Computed values

crystal, symmetry, functional, result
ordered Cs0.5Li0.5Br, P4/nmm, r²SCAN+rVV10, √⟨u²⟩ per Cartesian component for Cs at 0 K 0.051 angstrom; √⟨u²⟩ per Cartesian component for Li at 0 K 0.103 angstrom; √⟨u²⟩ per Cartesian component for Br at 0 K 0.057 angstrom
MnS2Sc2Se2, Cm, DFT-r2SCAN, √⟨u²⟩ per Cartesian component for Mn at 0 K 0.053 angstrom; √⟨u²⟩ per Cartesian component for Sc at 0 K 0.047 angstrom; √⟨u²⟩ per Cartesian component for Se at 0 K 0.041 angstrom; √⟨u²⟩ per Cartesian component for S at 0 K 0.051 angstrom
Ba2GeSe2Te2, P21/m, r²SCAN+rVV10, √⟨u²⟩ per Cartesian component for Ba at 0 K 0.044 angstrom; √⟨u²⟩ per Cartesian component for Ge at 0 K 0.043 angstrom; √⟨u²⟩ per Cartesian component for Te at 0 K 0.046 angstrom; √⟨u²⟩ per Cartesian component for Se at 0 K 0.046 angstrom
Bi2EuMg2, P-3m1, r²SCAN+rVV10, √⟨u²⟩ per Cartesian component for Eu at 0 K 0.041 angstrom; √⟨u²⟩ per Cartesian component for Mg at 0 K 0.062 angstrom; √⟨u²⟩ per Cartesian component for Bi at 0 K 0.036 angstrom
orthorhombic Gd2O5Ti, -, DFT-r2SCAN, √⟨u²⟩ per Cartesian component for Gd at 0 K 0.033 angstrom; √⟨u²⟩ per Cartesian component for Ti at 0 K 0.039 angstrom; √⟨u²⟩ per Cartesian component for O at 0 K 0.057 angstrom
Sm2MgIrO6, P21/c, DFT-r2SCAN, √⟨u²⟩ per Cartesian component for Sm at 0 K 0.032 angstrom; √⟨u²⟩ per Cartesian component for Mg at 0 K 0.047 angstrom; √⟨u²⟩ per Cartesian component for Ir at 0 K 0.025 angstrom; √⟨u²⟩ per Cartesian component for O at 0 K 0.055 angstrom
Sr2Ca2P2O, I4/mmm, DFT-r2SCAN, √⟨u²⟩ per Cartesian component for Sr at 0 K 0.045 angstrom; √⟨u²⟩ per Cartesian component for Ca at 0 K 0.051 angstrom; √⟨u²⟩ per Cartesian component for P at 0 K 0.054 angstrom; √⟨u²⟩ per Cartesian component for O at 0 K 0.060 angstrom
GeI6Mg2, P-31m, r²SCAN+rVV10, √⟨u²⟩ per Cartesian component for Mg at 0 K 0.067 angstrom; √⟨u²⟩ per Cartesian component for Ge at 0 K 0.052 angstrom; √⟨u²⟩ per Cartesian component for I at 0 K 0.045 angstrom